{"formula": "La3SnO", "sg": "Pm-3m", "case": "-0.8% biaxial strain in the (001) plane", "xc": "DFT-LDA", "remark": "without LO-TO splitting", "highest-frequency Γ mode without LO–TO splitting [cm-1]": 393}
{"formula": "YHf2N3", "sg": "P-3m1", "case": "-2% uniaxial strain along [0001]", "xc": "GGA-PBEsol", "remark": "without LO-TO splitting", "highest-frequency Γ mode without LO–TO splitting [cm-1]": 543}
{"formula": "TiNi2In", "sg": "Fm-3m", "xc": "GAM", "remark": "without LO-TO splitting", "highest-frequency Γ mode without LO–TO splitting [cm-1]": 244}
{"formula": "BaAsF", "sg": "Cmcm", "case": "-1% biaxial strain in the (001) plane", "xc": "r²SCAN", "remark": "without LO-TO splitting", "highest-frequency Γ mode without LO–TO splitting [cm-1]": 251}
{"formula": "Lu3GaAlN5", "sg": "I4mm", "case": "on the lattice of Sc3GaAlN5", "xc": "GGA-PBEsol", "remark": "without LO-TO splitting", "highest-frequency Γ mode without LO–TO splitting [cm-1]": 831}
{"formula": "Na4RaP2", "sg": "R-3m", "xc": "HSE", "remark": "without LO-TO splitting", "highest-frequency Γ mode without LO–TO splitting [cm-1]": 241}
{"formula": "Rh2Ni4In2BC", "sg": "I4/mmm", "xc": "r²SCAN", "remark": "without LO-TO splitting", "highest-frequency Γ mode without LO–TO splitting [cm-1]": 747}
{"formula": "CdHgZn2S4", "sg": "P-42m", "case": "+1.8% shear strain between [110] and [001]", "xc": "GGA-PBEsol", "remark": "without LO-TO splitting", "highest-frequency Γ mode without LO–TO splitting [cm-1]": 303}
{"formula": "PdAuIn", "sg": "Imma", "xc": "r²SCAN", "remark": "without LO-TO splitting", "highest-frequency Γ mode without LO–TO splitting [cm-1]": 213}
{"formula": "Ga2TeS", "sg": "R3m", "xc": "r²SCAN", "remark": "without LO-TO splitting", "highest-frequency Γ mode without LO–TO splitting [cm-1]": 210}
{"formula": "Ag7TaO6", "sg": "R3", "xc": "MACE-MPA-0+D3(BJ) (machine-learned potential)", "remark": "without LO-TO splitting", "highest-frequency Γ mode without LO–TO splitting [cm-1]": 668}
{"formula": "CaCdO2", "sg": "P4/mmm", "xc": "r²SCAN", "remark": "without LO-TO splitting", "highest-frequency Γ mode without LO–TO splitting [cm-1]": 406}